Computed values

- In2AlGa2P4As (space group Cm), +1.2% uniaxial strain along [100]: hybrid DFT (HSE06) a 21.06 Å, cell length b 4.005 Å, c-axis lattice parameter 5.666 Å, crystal density 4.300 g cm⁻³, average distance from each atom to its closest neighbor 2.419 Å, minimum distance from In to its nearest neighbors 2.529 Å
- C2H6Zn (space group P21/c): r2SCAN+D3(BJ) a 6.904 Å, cell length b 7.047 Å, c-axis lattice parameter 7.896 Å, crystal density 1.902 g cm⁻³, average distance from each atom to its closest neighbor 1.185 Å, angle β between the conventional lattice vectors a and c 119.8 degrees